At the r2SCAN+rVV10 level, Au2S3 (110) (No. 5) (remark: perhaps lowered by a distortion) shows a surface energy per unit area of 0.17 J/m². According to HSE, I4SnSr (No. 12) has a calculated VBM–CBM gap of 2.95 eV. At the DFT-LDA level, CuGe4Hf2 (021) (No. 63) shows a work function φ of 4.74 eV. According to r2SCAN, with independent particles, D022 Al3Nb (No. 139) has a thin-film extinction coefficient (k) at λ = 193 nm of 3.35, an optical constant n of the film at a wavelength of 193 nm of 1.52 and a thickness for OD 3 at 193 nm of 32 nm.